Crystal	Symmetry	System	Method	Remark	Result
NiV2F12	P-1	sheet, 2 layers	r2SCAN+rVV10	doubtful	CBM effective mass 8.38 m₀
YLuAu6	Pmm2	-	optPBE-vdW	-	enthalpy of formation -0.75 eV/atom
Ruddlesden-Popper Sr3Mn2O7	-	point defect Va_{Sr}⁰ (9-fold site), 48-atom cell, from the pure elements	BEEF-vdW	not the ground state; doubtful: it includes the strain energy of another functional's geometry	defect formation enthalpy ΔHf 7.41 eV
perovskite zinc metagermanate	Pnma	point defect Pt_{Ge}, 1 in 8	r2SCAN+rVV10+SOC	-	substitutional energy 3.78 eV
BaCoTe2O8	C2/m	-	HSE06	-	cell volume per atom 16.8 A^3/atom
In2Ga3Al3N8	R3m	point defect As_{N} (site 1 of 8), 3.12% As	r2SCAN	-	cell length a 3.042 Å; unit cell dimension c 60.23 Å; average bond length at the dopant site (6 nearest neighbors) 2.319 Å; atomic volume change ΔΩ/Ω0 3.116 %
TaFe	Pm-3m	point defect Nb_{Ta}, 1 in 16	PBEsol+DMFT	-	highest long-lived on-site d-electron moment in the paramagnetic (PM) phase 0.910 μB; maximum equal-time d-shell moment 1.881 μB
Ra2MgSb2	Ibam	point defect Sb_{i}⁰, 30-atom cell	PBEsol	doubtful	M_tot per cell 0.248 μB; maximum site-projected spin moment 0.067 μB
WMo2Ru3	P-6m2	(11-20) surface, 8.2 Å film	LDA	-	workfunction 4.51 eV
BaCu2GeS4	P3121	point defect Va_{Cu}⁰, 24-atom cell, from the pure elements	PET-OMat-S (machine-learned potential)	-	defect formation enthalpy ΔHf 0.53 eV
W2MoS4Se2	P-6m2	vanadium dopant on a Mo site, 1 in 4	r2SCAN+D3(BJ)	-	cell length a 3.207 Å; unit cell dimension c 19.45 Å; average bond length at the dopant site (6 nearest neighbors) 2.457 Å; atomic volume change ΔΩ/Ω0 -0.427 %
Y3Au4Si4	Immm	point defect Si_{Au}⁰ (4-fold site), 33-atom cell, from the pure elements	HSE06	doubtful: it includes the strain energy of another functional's geometry	defect formation enthalpy ΔHf 0.97 eV
BaYNO	Pca21	-	PBEsol	doubtful	directionally averaged hole effective mass (harmonic mean) 1.210 m₀
PtPd5GeSi2	Amm2	-	PBEsol	-	bulk modulus B 197 GPa
BaAgCuSb2	P4/nmm	point defect Va_{Sb}⁰ (4-fold site), 30-atom cell	LDA	-	average DOS within approximately ±0.4 eV of the Fermi level 0.333 states/eV per atom
Cd2HgS2Se	Imm2	-	r2SCAN+D3(BJ)	-	cell volume per atom 26.3 A^3/atom
Al2Si2S3O3	P1	-	LDA	-	directionally averaged hole effective mass (harmonic mean) 1.114 m₀
HfCoSi	I4/mmm	-	MACE-MPA-0 (machine-learned potential)	-	G_VRH 85.14 GPa; Hill-averaged Young's modulus 216.1 GPa; single-crystal elastic constant C11 227.4 GPa; single-crystal elastic constant C12 102.0 GPa; single-crystal elastic constant C13 122.4 GPa; single-crystal elastic constant C33 261.7 GPa
(11-20)-oriented MgPb3S4 surface	R-3m	8.1 Å film	HISS	-	CBM depth below vacuum 2.84 eV
Sr4Mg3Ag	P4/mmm	-	PBEsol	-	min. optical phonon freq. at Γ (imag. as negative) 45.52 cm-1
Ba6Pt2PdAu	R3	point defect Pd_{i}⁰, 30-atom cell, from the pure elements	r2SCAN	-	defect formation enthalpy ΔHf -0.74 eV
Sn5Ge7	P3	point defect P_{Ge} (next to 1 Ge and 3 Sn), 1 in 21	r2SCAN	doubtful	substitutional energy 0.12 eV
(101)-oriented Rh2Pt3 surface	I4/mmm	8.1 Å film	PBEsol	-	surface energy σ 2.47 J m-2
Ni2AuSn4	R-3m	-	r2SCAN	-	average DOS within approximately ±0.4 eV of the Fermi level 0.345 states/eV per atom
Sc4Co2Au	R-3m	-	PET-OMat-S (machine-learned potential)	-	G_VRH 31.17 GPa; Hill-averaged Young's modulus 83.99 GPa; single-crystal elastic constant C11 128.8 GPa; single-crystal elastic constant C12 79.03 GPa; single-crystal elastic constant C13 71.16 GPa; single-crystal elastic constant C33 124.7 GPa
Bi2Te3-type diindium tritelluride	R-3m	point defect Ge_{Te} (6-fold site), 1 in 21	rVV10	-	average DOS within approximately ±0.4 eV of the Fermi level 0.502 states/eV per atom
Mn2FeGa	F-43m	(110) surface, 6.0 Å film	HISS	-	theoretical energy gap 0.00 eV
Ba3ScBi2O9	P-3m1	-	r2SCAN+rVV10	-	average DOS within approximately ±0.4 eV of the Fermi level 0.099 states/eV per atom
(001)-oriented Sc2IrO6 surface	P42/mnm	14.0 Å film	HSEsol+SOC	-	average DOS within approximately ±0.2 eV of the Fermi level 0.301 states/eV per atom
Ta3V3FeIr	R3	-	AM05	-	theoretical energy gap 0.00 eV
MnTi2S4	C2/m	-	PBEsol	-	average DOS within approximately ±0.2 eV of the Fermi level 0.528 states/eV per atom; spin polarisation of the electronic states near the Fermi level -37.39 %; G_VRH 58.39 GPa; Hill-averaged Young's modulus 128.6 GPa; maximum site-projected spin moment 3.162 μB; ν_VRH 0.101
(11-20)-oriented titanium surface	R-3m	7.2 Å film	LDA	-	average DOS within approximately ±0.2 eV of the Fermi level 1.545 states/eV per atom